[r2SCAN meta-GGA] Ga3AsSb2 (Imm2), +5.4% shear strain between [010] and [001]: energy relative to the unstrained cell = 11.56 meV/atom, shear stress = 2.569 GPa
[DFT (PBEsol)] calcite-type GaBO3, ε_biax = +2.4% in the (0001) plane, all other strains zero: energy relative to the unstrained cell = 16.30 meV/atom, mean in-plane stress, positive in tension = 12.51 GPa